First-principles data

Cs2ZnGeCl6 (Fm-3m)
functional: r²SCAN
remark: doubtful: the cell's symmetry or starting geometry may have kept it from a lower structure
formation enthalpy: -1.62 eV/atom

Ir3PtSn8 (Pm-3m)
functional: PBEsol
Debye temperature from elastic constants: 226.8 K